We ran RPBE//rev-vdW-DF2 on c-[CH2CH2CH2CHCH] adsorbed on NiAl(100) with Al termination (remark: the same calculation in rev-vdW-DF2 missed its lab check on binding energies) and found that its harmonic free energy of adsorption at 10 Pa (200 °C) is 0.46 eV, its harmonic free energy of adsorption at 10 Pa (300 °C) is 0.74 eV and its harmonic free energy of adsorption at 10 Pa (400 °C) is 1.01 eV. We ran RPBE//rev-vdW-DF2 on AlH(CH3)2 adsorbed on Al/Cu-terminated η2-CuAl(001) (axes b < c < a) (remark: the same calculation in rev-vdW-DF2 missed its lab check on binding energies) and found that its harmonic free energy of adsorption at 10 Pa (200 °C) is 0.38 eV, its harmonic free energy of adsorption at 10 Pa (300 °C) is 0.66 eV and its harmonic free energy of adsorption at 10 Pa (400 °C) is 0.93 eV.